DFT results

Formula, Space group, Case, Theory, Remark, Result
ordered Sn0.25Ge0.75, P3m1, -, r²SCAN, -, density of states within about 0.4 eV of the Fermi level 0.073 states/eV per atom; highest zone-centre vibration of the computed cell 272.6 cm⁻¹
TiTaRu2, P4/mmm, "neutral Ru antisite on the Ta site, 32-atom cell", PBEsol, -, density of states within about 0.4 eV of the Fermi level 0.576 states/eV per atom
W2ReO9, Cmmm, "substitutional Cl on the O site (site 1 of 4), 1 in 18", PBEsol, doubtful, density of states within about 0.4 eV of the Fermi level 0.233 states/eV per atom
PtPdCo2Si2Ge2, Pm, -, PBE, -, density of states within about 0.4 eV of the Fermi level 0.333 states/eV per atom; energy of mixing from PtPdCo2Si4 and PtPdCo2Ge4 in the Pm structure 24.86 meV/atom